HISS+SOC run on BeLiVO4 [I-4] finished: theoretical electronic band gap = 6.05 eV
PBEsol run on CeCuOTe [P4/nmm] finished: DOS within ~0.2 eV of EF = 1.621 states/eV per atom, spin polarization around the Fermi energy = 98.57 %, largest atomic spin magnetic moment = 0.826 Bohr magnetons
r²SCAN+D3(BJ) run on Ba2GeI6 [R-3m] finished: average electron effective mass = 0.47 m₀
HISS run on In2Ga2STe3 [P3m1], -1.5% equibiaxial strain in (0001) finished: theoretical min. direct gap = 1.467 eV
vdW-DF-C09 run on MgCd3S3Se [Cm] finished: heat of formation = -0.91 eV per atom
HSE06 run on KNaO [P4/nmm] finished: mean atomic volume = 16.5 Å³ per atom
PBEsol run on MoVCu2Ge4 [P4mm] finished: mean atomic volume = 14.0 Å³ per atom
PBEsol run on SrPdAuSiGe [C2] finished: mean atomic volume = 19.4 Å³ per atom
HSE06 run on Ta2WSi6 [C222] finished: theoretical electronic band gap = 0.00 eV
r²SCAN run on Cs3AuI2 [I4/mmm] finished: average electron effective mass = 0.58 m₀
r²SCAN+D3(BJ) run on 3R-NbSe2, +0.5% equibiaxial strain in (0001) finished: theoretical electronic band gap = 0.00 eV [lab value: unstrained NbSe2 (trigonal prismatic polymorph): band gap 0 eV (a metal, no gap)]
r²SCAN run on SnGe [Pmna], uniaxial [010] strain of -1% finished: distance from tin to the furthest atom in its first coordination sphere = 2.811 Å, mean ε_trans = 0.233 %
WC run on Mg2HfZn3 [P4/mmm] finished: DOS within ~0.2 eV of EF = 0.391 states/eV per atom
r²SCAN+D3(BJ) run on YHBr2 [P63/mmc] finished: harmonic average of the effective mass of holes over crystal directions = 1.748 m₀
r²SCAN+D3(BJ) run on Mg2Cd3ZnO6 [C2] finished: average electron effective mass = 0.31 m₀
PBEsol run on B4AsSb3 [I-42m] finished: calculated density = 5.984 g/cm3, avg. NN distance rNN = 2.155 Å, a-axis lattice constant = 5.122 Å, c-axis length = 10.23 Å, mean bond length between the B site and its 4 nearest neighbours = 2.219 Å
HSE06 run on Cs4AuHCl2 [P2/m], uniaxial [010] strain of +1.5%, laterally clamped finished: avg. NN distance rNN = 3.484 Å, shortest Au–X distance (X in the first shell) = 3.583 Å, distance from gold to the furthest atom in its first coordination sphere = 3.617 Å
HSE06 run on SO2 [Ama2] finished: theoretical electronic band gap = 5.83 eV
TM run on HfRhCuSi2 [I-4m2] finished: DOS within ~0.2 eV of EF = 0.406 states/eV per atom
PBEsol run on Ta8Ir [I4/mmm] (remark: without LO-TO splitting) finished: top zone-centre optical mode = 176 cm-1
PBE0 run on Cs2Li2MgZnS4 [C222] finished: compression modulus = 29 GPa
r²SCAN run on BaSrInRh3O8 [R3m] finished: Γ-point frequency of the computational cell's topmost phonon branch = 589.2 cm-1
r²SCAN+SOC run on Zr3VC4 [Cmmm] finished: mean atomic volume = 12.0 Å³ per atom
PBEsol run on Al2STe2 [Imm2] finished: average ε∞ = 7.050, orientationally averaged refractive index in the long-wavelength limit = 2.655
r²SCAN run on PdCd2Au [Fmmm] (remark: doubtful: the cell and its end members may not have kept one structure) finished: energy of mixing ΔE_mix (reference states: PdAu3 and PdCd3, both in space group I4/mmm) = -132.7 meV atom⁻¹
PET-OMAD-S (machine-learned potential) run on Be3ZnSeTe3 [R3m] finished: heat of formation = -0.41 eV per atom
PET-MAD-S 1.6 (machine-learned potential) run on Au3SbSe4 [P-43m] finished: mean atomic volume = 23.6 Å³ per atom
r²SCAN run on BaRh6Si4 [P-6m2] finished: phonon-limited in-plane resistivity ρab at 300 K = 29.57 μΩ-cm, c-axis electron-phonon resistivity at 300 K = 26.82 μΩ-cm, EPC constant λ = 0.236, electron mean free path at 300 K = 8.635 nm
PET-MAD-S 1.6 (machine-learned potential) run on ZrVGe [P4/nmm] finished: mean atomic volume = 17.0 Å³ per atom
PET-OMAD-S+D3(BJ) (machine-learned potential) run on wurtzite GaN [P63mc] finished: κl,avg (300 K) = 224.2 W/(m·K), lattice thermal conductivity κ⊥ (normal to c) at 300 K = 223.9 W/(m·K), κL,c(300 K) = 224.7 W/(m·K), average lattice thermal conductivity of the isotopically pure crystal at 300 K = 293.2 W/(m·K) [lab value: thermal conductivity 2.3 W/(cm K) (wurtzite), thermal conductivity 2 W/(cm K) (single crystal, 1e+18 carriers per cm³, in the basal plane, 298 K, n-type, laser flash), thermal conductivity 2 W/(cm K) (single crystal, 1e+18 carriers per cm³, along c, 298 K, n-type, laser flash)]
PBEsol run on Ta6Mn4CoPd [I4/mmm] finished: lowest zone-center optical phonon frequency (negative if imaginary) = 64.39 cm-1
PBEsol run on Sr2NiSi3 [Pmm2] finished: lowest zone-center optical phonon frequency (negative if imaginary) = 99.28 cm-1, EPC constant λ = 0.272, electron mean free path at 300 K = 7.946 nm